Simulation summary

PBE run on monoclinic ordered Sn₀.₁₂₅Ge₀.₁₂₅Si₀.₇₅ (space group Cm, #8), Cm site ordering, fraction of unlike pairs = 67% finished: atomic volume = 22.5 Å3/atom